Simulation summary

kusachiite (CuBi2O4); r2SCAN+U, from the elastic constants; longitudinal sound velocity v_l (polycrystalline average): 3.39 km s⁻¹; shear-wave speed in the polycrystal: 1.80 km s⁻¹; Θ_D (elastic): 235 K